formula	symmetry	system	theory	remark	result	experimental value
Al1 Au1 Se2	R-3m	-	AM05	-	hole mass (harmonic mean over directions) 0.513 m_e	-
S1 Sb4 Se1 Te4	Pm	-	DFT (LDA)	-	formation energy -0.15 eV per atom	-
Au1 Cu1 Rb2 Se2	C2/m	-	DD-r2SCANH	-	calculated band gap 3.12 eV	-
Al1 N4 Sc1 Y2	Pmmm	-	DFT-HSE06	-	formation energy -1.53 eV per atom	-
Ag8 Au2 In1 Sn1	Cm	-	DFT-HSE06	-	calculated band gap 0.00 eV	-
Ge2 La2 N1 Sc2	I4/mmm	-	DFT (LDA)	-	formation energy -1.31 eV per atom	-
Sc6AlSn	P4/mmm	-	BEEF-vdW	-	formation energy -0.32 eV per atom	-
GaAl2Ge	R3m	-	DFT (LDA)	-	formation energy 0.07 eV per atom	-
PdAu2InSb	P3m1	-	DFT (LDA)	-	density of states within about 0.2 eV of the Fermi level 0.356 states/eV per atom	-
L12 TiCo3	Pm-3m	+1.2% biaxial strain in the (110) plane	DFT-r2SCAN	doubtful	density of states within about 0.2 eV of the Fermi level 0.821 states/eV per atom; mean Fermi velocity 2.788 10⁵ m/s; spin polarisation near the Fermi level -92.79 %; largest spin moment on one atom 1.329 μB; energy relative to the unstrained cell 3.896 meV/atom; mean in-plane stress, positive in tension 4.386 GPa	-
SiSSe	C2/m	at 1 GPa	HSE06+D3	-	calculated smallest direct gap 3.674 eV	-
Ni2Si	Pmmn	-	TM	doubtful: it includes the strain energy of another functional's geometry	formation energy -0.60 eV per atom	Ni2Si (anti-PbCl2 type, low-temperature form, Pnma): formation enthalpy = -132 kJ/mol (298 K)